Computed values

crystal & symmetry & case & theory & remark & result & expt. \\
\hline
Ca2 K5 P3 & I4/mmm, No. 139 & - & PBE & - & a 5.163 angstrom; unit cell dimension c 23.93 angstrom; theoretical density 1.919 g/cc; mean NN distance 3.238 angstrom; average distance from Ca to its 4 nearest neighbors 2.947 angstrom & - \\
ordered Si0.5Ge0.5 & P3m1, No. 156 & boron incorporated on the silicon sublattice (B_{Si}) (site 1 of 3), on 1 of 12 sublattice sites & PBE & - & a 3.919 angstrom; unit cell dimension c 9.612 angstrom; average distance from the dopant site to its 4 nearest neighbors 2.143 angstrom; relative change in volume per atom -3.502 % & - \\
C2 Co1 N2 S2 & C2/m, No. 12 & 2D form, layer count 1 & rVV10 & - & CBM depth below vacuum 4.88 eV & - \\
α-Fe2O3 & R-3c & (0001) surface, 8.8 Å film & r2SCAN & doubtful: the gap is so narrow that the bands may be crossed or inverted & calculated energy band gap 0.02 eV & bulk Fe2O3 (R-3c): band gap = 2.3 eV \\